Simulation summary

According to DFT-HSE06, a neutral Pd-on-Ge antisite in Pd2Ge in I4/mmm (24-atom cell, Pd-rich) (remark: doubtful: it includes the strain energy of another functional's geometry) has a formation energy of 0.3 eV. At the DFT-HSE06 level, a neutral As-on-Sc antisite (next to 2 As, 1 S and 3 Te) in Sc8As3Te4S in R-3m (32-atom cell, from the pure elements) (remark: doubtful: it includes the strain energy of another functional's geometry) shows a formation energy of 3.1 eV.